Calculated properties

Compound, Case, Theory, Remark, Result
α-cristobalite SiO2(101) with 4.9 single silanols per nm², "reaction O-SiH(OH)2* + H2O → O-Si(OH)3* + H2 (co-reactant's ligand exchange; following O-H* + SiH(NMe2)3 → O-SiH(NMe2)2* + HNMe2 and then O-SiH(NMe2)2* + H2O → O-SiH(NMe2)(OH)* + HNMe2 and then O-SiH(NMe2)(OH)* + H2O → O-SiH(OH)2* + HNMe2; the grafted Si is bonded to one O of the surface), 1.63 nm² cell", HSE06-D3(BJ)//r2SCAN+rVV10 with a ωB97M-V cluster correction, not checked against measurements, "initial-state adsorption energy ΔE_ads (negative if energetically favourable) -0.74 eV; energy of the separated products relative to the separated reactants -0.84 eV; energy of the adsorbed products relative to the separated reactants, prior to desorption -0.95 eV; energy of desorption of the volatile reaction product 0.11 eV"
otherwise H-covered InN(0001), "reaction H2O(g) + CH3* → OH* + CH4(g) (exchange with a surface group; the molecule's H atom bonds to the surface group's C atom, and the rest of the molecule stays on the surface) at a surface In atom, H on three top atoms in four, a neighbouring In bears H, 1.30 nm² cell", rev-vdW-DF2//r2SCAN+rVV10, not checked against measurements, "binding energy before reaction (negative if bound) -0.92 eV; overall reaction energy, from separated reactants to separated products -0.85 eV; ΔE_rxn from the separated reactants to the adsorbed products, prior to desorption -0.77 eV; desorption energy of the volatile product -0.08 eV"
H-covered Ge(111), "reaction GeH3SiH3(g) + H* → SiH3* + GeH4(g) (exchange with a surface group; the two bonds swap partners) at a surface Ge atom, 1.25 nm² cell", r2SCAN+rVV10, not checked against measurements, "binding energy before reaction (negative if bound) -0.20 eV; overall reaction energy, from separated reactants to separated products -0.26 eV; ΔE_rxn from the separated reactants to the adsorbed products, prior to desorption -0.41 eV; desorption energy of the volatile product 0.15 eV"
"GaSb (110) surface, otherwise clean", "reaction AsH3(g) + Cl* → AsH2* + HCl(g) (exchange with a surface group; the molecule's H atom bonds to the surface group's Cl atom, and the rest of the molecule stays on the surface) at a surface Ga atom, H bonded to a neighbouring Sb, A = 1.58 nm² per cell", RPBE//r2SCAN+rVV10, not checked against measurements, "binding energy before reaction (negative if bound) -0.13 eV; overall reaction energy, from separated reactants to separated products 0.57 eV; ΔE_rxn from the separated reactants to the adsorbed products, prior to desorption 0.54 eV; desorption energy of the volatile product 0.03 eV"